DFT results

HSE06 run on TaMo₂Te₆ [P6̄m2] finished: density of states within about 0.2 eV of the Fermi level = 0.201 states/eV per atom
N12 run on MoRu [R-3m], on the lattice of MoAg finished: density of states within about 0.2 eV of the Fermi level = 1.271 states/eV per atom, mean Fermi velocity = 4.389 10⁵ m/s
LDA run on Nb₅Cr [Cmmm] finished: density of states within about 0.2 eV of the Fermi level = 1.265 states/eV per atom
MS-B86bl run on IrCo₂AgAl₄ [R3̄m], same cell size and shape as IrCo₂NiAl₄ finished: density of states within about 0.2 eV of the Fermi level = 0.659 states/eV per atom
SOGGA run on NiIrCu₆ [P4/mmm], under biaxial strain of -1% in the (001) plane finished: density of states within about 0.2 eV of the Fermi level = 0.753 states/eV per atom, energy relative to the unstrained cell = 0.884 meV/atom, mean in-plane stress, positive in tension = -1.074 GPa
PBEsol+SOC run on Hf5Se4 [I4/m], on the lattice of Hf5Te4 finished: density of states within about 0.2 eV of the Fermi level = 0.680 states/eV per atom
HSE06 run on Sr₄CuAg₃Zn₂ [Cm], under biaxial strain of +1% in the (001) plane finished: density of states within about 0.2 eV of the Fermi level = 0.455 states/eV per atom, energy relative to the unstrained cell = 1.122 meV/atom, mean in-plane stress, positive in tension = 0.546 GPa
PBEsol run on CoPt₆Sn [P4/mmm], under biaxial strain of +1% in the (001) plane finished: density of states within about 0.2 eV of the Fermi level = 1.143 states/eV per atom, spin polarisation near the Fermi level = -37.06 %, largest spin moment on one atom = 2.176 μB, orbital moment of the most magnetic element = 0.052 μB, energy relative to the unstrained cell = 2.278 meV/atom, mean in-plane stress, positive in tension = 2.340 GPa
HSE06 run on ordered Sn₀.₅Ge₂.₅Pb [Pmm2], under uniaxial strain of -2.25% in the [001] direction finished: density of states within about 0.2 eV of the Fermi level = 0.079 states/eV per atom
LDA (VWN) run on HfWSe₄ [P2/m] finished: density of states within about 0.2 eV of the Fermi level = 0.535 states/eV per atom
LDA run on Nb₂Mo₃ [C2/m] finished: density of states within about 0.2 eV of the Fermi level = 0.584 states/eV per atom
HSE06 run on Be₂Hf [P6/mmm] finished: density of states within about 0.2 eV of the Fermi level = 0.385 states/eV per atom, mean Fermi velocity = 7.047 10⁵ m/s
r²SCAN+rVV10 run on ordered ZrS₀.₅Te₁.₅ [Pm] finished: density of states within about 0.2 eV of the Fermi level = 0.136 states/eV per atom
r2SCAN run on PtNi₇ [P6̄m2], same cell size and shape as CoNi₇ finished: density of states within about 0.2 eV of the Fermi level = 1.476 states/eV per atom, spin polarisation near the Fermi level = -80.01 %, largest spin moment on one atom = 0.775 μB, orbital moment of the most magnetic element = 0.043 μB
r2SCAN run on Eu2MgZnAl6 [C222] finished: density of states within about 0.2 eV of the Fermi level = 0.563 states/eV per atom, spin polarisation near the Fermi level = 55.41 %, largest spin moment on one atom = 6.897 μB
PBEsol run on ScPd₆In₂ [P6̄2m] finished: density of states within about 0.2 eV of the Fermi level = 0.397 states/eV per atom, shear modulus (Hill average) = 41.02 GPa, Young's modulus (Hill average) = 112.6 GPa, elastic constant C11 = 232.4 GPa, elastic constant C12 = 139.8 GPa, elastic constant C13 = 106.8 GPa
HSE06 run on Sc₃SiS₂ [Immm], under biaxial strain of -1% in the (001) plane finished: density of states within about 0.2 eV of the Fermi level = 0.234 states/eV per atom, energy relative to the unstrained cell = 2.480 meV/atom, mean in-plane stress, positive in tension = -2.132 GPa
HSE06 run on Zr₆AlCrO₂ [Amm2], P = 4 GPa finished: density of states within about 0.2 eV of the Fermi level = 0.504 states/eV per atom
rev-vdW-DF2 run on HfTiS2Se2 [P-3m1], +0.5% biaxial strain in the (0001) plane finished: density of states within about 0.2 eV of the Fermi level = 0.267 states/eV per atom, energy relative to the unstrained cell = 0.329 meV/atom, mean in-plane stress, positive in tension = 0.661 GPa
vdW-DF2 run on Nb2AuC [P63/mmc], +3% biaxial strain in the (11-20) plane, other dimensions held finished: density of states within about 0.2 eV of the Fermi level = 0.590 states/eV per atom
HSE06 run on Sc₂InS [R3̄m] finished: density of states within about 0.2 eV of the Fermi level = 0.398 states/eV per atom, mean Fermi velocity = 4.560 10⁵ m/s
PBEsol run on Fe₄CoMn₄ [I4/mmm] finished: density of states within about 0.2 eV of the Fermi level = 1.699 states/eV per atom
AM05 run on rutile RuO₂, under biaxial strain of -0.5% in the (110) plane finished: density of states within about 0.2 eV of the Fermi level = 0.604 states/eV per atom, energy relative to the unstrained cell = 1.290 meV/atom, mean in-plane stress, positive in tension = -3.614 GPa
PBEsol run on Y2Mn3CoSi4 [P-4m2] finished: density of states within about 0.2 eV of the Fermi level = 0.692 states/eV per atom, spin polarisation near the Fermi level = -41.44 %, largest spin moment on one atom = 2.035 μB